DFT results

Compound  Symmetry  Case  Method  Remark  Result
h-BN  P63/mmc  Re on B's site  HSE06  a charge may not be stable  lowest charge state that is stable -2 e
a free-standing (10-10) film of 6 cation layers cut from wurtzite (P63mc) ZnO  -  at +2% biaxial strain, bare  r2SCAN on r2SCAN+rVV10 geometries  not checked against measurements  surface formation energy (mean of both faces, relative to the equally strained crystal) 1.02 J/m²; energy relative to the bulk wurtzite (P63mc) phase without strain 193.8 meV per cation; energy of the equally strained crystal that it was cut from relative to the bulk wurtzite (P63mc) phase without strain 8.3 meV per cation; absolute electrostatic potential energy difference between the vacuum regions on either side of the slab 0.01 eV
COH on the (111) surface of nickel  -  -  rev-vdW-DF2  this method missed its lab check  E_form (ref. CH4(g), H2O(g), H2(g)) 1.21 eV
acetic acid adsorbed on bare TiN(100)  -  coverage 0.86 per nm², intact  vdW-DF2  -  shortest bond length between an O atom of the adsorbate and an Ti atom of the surface 2.25 Å